First-principles data

r2SCAN predicts that W impurity at the fcc-Cu Σ13(431)[-111] STGB (one solute per 0.98 nm² of GB, occupying the Cu site that is most compressed) (remark: this method missed its lab check) has a segregation energy from a substitutional site in bulk Cu (negative if bound) of -0.09 eV.

PBEsol gives Pt at the coincidence interface of Cu(111) with Ti-terminated TiN(111) (one solute atom per 0.66 nm², matched at 4:3 surface cells, rotated by 30°, TiN strained by -2.4% and -2.4%) (remark: not checked against measurements; an idealized interface, with no sites tried inside the TiN) a segregation energy from a substitutional site in bulk Cu (negative if bound) (most stable site) of -0.48 eV.

r2SCAN gives iron at the coincidence-lattice interface of copper (111) with the tantalum-terminated (0001) face of WC-type TaN (on the highest-compression Cu site, 1 solute per 0.66 nm², 4:3 surface-cell ratio, 30° in-plane rotation, TaN under -0.6% and -0.6% strain) (remark: not checked against measurements; an idealized interface, with no sites tried inside the TaN) a segregation energy from a substitutional site in bulk Cu (negative if bound) of -0.08 eV.

r2SCAN gives Na at the coincidence interface of Cu(111) with Ru(0001) (substituting on the most open Cu site, one solute atom per 0.72 nm², matched at 13:12 surface cells, rotated by 16.1°, Ru strained by -2.7% and -2.7%) (remark: not checked against measurements; an idealized interface, with no sites tried inside the Ru) a segregation energy from a substitutional site in bulk Cu (negative if bound) of -0.26 eV.